DFT results

| Compound | System | Method | Remark | IR intensity per cell with the field normal to the surface [km/mol] |
|---|---|---|---|---|
| (101) facet of SiO2 (α-cristobalite) terminated by NH2 at an areal density of 4.9 nm⁻² | band of the scissor of NH2 bonded to Si (3 modes per cell) at the reacting site before the step N-H* + Hf(NEtMe)4 → N-Hf(NEtMe)3* + HNEtMe, cell area 1.6 nm² | rev-vdW-DF2 | not checked against measurements; one of several forms of this termination | 75 |
| Si(001)-(2×1):H surface | band of the Ge-B stretch of BH2 bonded to two Ge (mixed with the skeletal bend at Ge bonded to B, Ge and two Si; the lower in wavenumber of 2 such; one mode per cell) at the reacting site after the step BH3(g) + H* → BH2* + H2(g) (at a surface Ge atom next to Ge), cell area 2.4 nm² | rev-vdW-DF2 | not checked against measurements; the product may have lower forms | 0.0 |
| β-Si3N4(0001) with OH and NH coverages of 6.0 and 6.0 nm⁻² | band of the bend of OH bonded to Si (mixed with the bend of NH bonded to two Si; motion of the slab's own bonds; 9 modes per cell), cell area 1.5 nm² | r2SCAN+rVV10 | not checked against measurements | 250 |